Calculated properties

BaSrAuZn in R3m by SevenNet-l3i5 (machine-learned potential) → elastic constant C44 0.95 GPa, ν (Hill average) 0.321, isotropic aggregate V_P 1.938 km s⁻¹, transverse elastic wave velocity in the polycrystal 0.995 km s⁻¹, θ_D^el 98.02 K
rhombohedral CaMnF6 in R-3, -1.5% uniaxial strain parallel to [0001] by HISS → magnetic moment per atom 0.38 μB/atom
rhombohedral Ta2InC in R3m, using the Hf2InC cell parameters by PET-OMAD-S (machine-learned potential) → lowest q = 0 optical phonon frequency ν_opt (minus sign if imaginary) 58.03 cm⁻¹
tetragonal zirconium monosulfide in P4/nmm by optB88-vdW → density of electronic states g(E) within roughly 0.2 eV on either side of the Fermi level 0.709 states/eV per atom
orthorhombic Fr4AuBr3 in Cmmm by r²SCAN+SOC → volume per atom 51.2 Å³/atom
B5N2P2As in I-4m2 by TPSS (remark: doubtful: the gap is so narrow that the bands may be inverted) → electron effective mass m* 0.24 m₀
2H-tungsten(IV) selenide, shear strain of +4.5% between the [1-100] and [11-20] directions by HSE06+D3 → avg. NN distance r_NN 2.497 angstrom, shortest center-to-vertex distance in the W coordination polyhedron 2.497 angstrom, longest W–neighbour distance in the first coordination sphere 2.532 angstrom
hexagonal Zr5VC2N4 in P-6m2 by HSE06 → density of electronic states g(E) within roughly 0.4 eV on either side of the Fermi level 0.208 states/eV per atom
rhombohedral Ca2Mg3Pd in R-3m by WC (remark: doubtful) → density of electronic states g(E) within roughly 0.2 eV on either side of the Fermi level 0.549 states/eV per atom
monoclinic In6N3S2O in C2/m by PBEsol (remark: without LO-TO splitting) → highest Γ-point phonon frequency 346 cm⁻¹
Nb2TiSnS8 in P-1 by HSE06+D3(BJ) → density of electronic states g(E) within roughly 0.4 eV on either side of the Fermi level 0.342 states/eV per atom
rhombohedral Bi3AsSe3Te3 in R3m by vdW-DF-cx → m_h* (harmonic average over directions) 0.242 m₀